Simulation summary

## ordered PbS<sub>0.2</sub>Se<sub>0.6</sub>Te<sub>0.2</sub> in Cm, (010) slab, 8.7 Å thin film
HSE06 results
electron affinity: 3.29 eV

## CuI3 in P-1, neutral I-on-Cu antisite, 32-atom cell, Cu-rich
GGA-PBEsol results
formation energy: 1.15 eV

## LaNi2Si2 in P4/nmm, (100) surface, 8.1 Å film
HSE06 results
calculated band gap: 0.00 eV

## Hf-Au-Cu compound Hf<sub>2</sub>Au<sub>3</sub>Cu in P4mm, (110) slab, 9.8 Å thin film
HSE06 results
work function: 4.49 eV

## YSc<sub>2</sub>InN (yttrium scandium indium nitride) in P4/mmm, neutral interstitial H atom (H<sub>i</sub>), vs. pure elements, 30 atoms/cell
r²SCAN results
formation energy: 0.11 eV

## Fe-Al compound Fe<sub>5</sub>Al<sub>6</sub> in Immm
MEAM (force field) results
shear modulus (Hill average): 51.18 GPa
Young's modulus (Hill average): 132.1 GPa
Poisson's ratio (Hill average): 0.290
longitudinal speed of sound in a polycrystal: 5.905 km/s
transverse speed of sound in a polycrystal: 3.210 km/s
elastic Debye temperature: 448.8 K

## Ru<sub>3</sub>Al<sub>2</sub>B<sub>2</sub> (ruthenium aluminum boride) in Cmmm, Si at the Al position (SiAl), 1 in every 10 substituted
HSE06 results
remark: doubtful: the cell isn't fully relaxed
density of states within about 0.4 eV of the Fermi level: 0.184 states/eV per atom

## WP<sub>2</sub> (tungsten phosphide) in Cmc2<sub>1</sub>, Al at the W position (AlW), 12.5% Al-doped
r²SCAN results
lattice constant a: 3.222 Å
lattice constant b: 11.20 Å
lattice constant c: 4.982 Å
mean distance from the doped site to its 7 nearest neighbours: 2.567 Å
change in volume per atom: 1.304 %

## ordered BaCdPBr<sub>0.75</sub>Cl<sub>0.25</sub> in R3m
rev-vdW-DF2 results
electron effective mass: 0.17 electron masses

## C1 Sb2 Sc4 in I4/mmm, neutral Sc vacancy defect (VSc) (10-fold site), vs. pure elements, 35 atoms/cell
GGA-PBEsol results
formation energy: 1.71 eV

## Zn2SiO4-II, B on the Zn site, substituted fraction x = 1/12
r²SCAN results
remark: doubtful
substitution energy: 1.69 eV

## Rh-Pd-Bi compound RhPdBi<sub>4</sub> in P4/mmm
r²SCAN results
calculated band gap: 0.00 eV

## Ba-Mg-Au compound Ba<sub>2</sub>MgAu in P4/mmm, (110) slab, 11.4 Å thin film
HSE06 results
calculated band gap: 0.00 eV

## CsLaIn<sub>2</sub>Br<sub>6</sub> (cesium lanthanum indium bromide) in R3, neutral Br vacancy defect (VBr) (2-fold site), 30-atom supercell
HSE06 results
calculated widest gap near the Fermi level: 1.870 eV
calculated gap between filled and empty levels: 0.964 eV
net spin moment of the cell: 1 μB
largest spin moment on one atom: 0.157 μB

## rock-salt InP in Fm-3m
r²SCAN results
lattice constant a: 5.495 Å

## KN<sub>3</sub> (potassium nitride) in R-3m, (11-20) slab, 8.3 Å thin film
GGA-PBEsol results
calculated band gap: 3.93 eV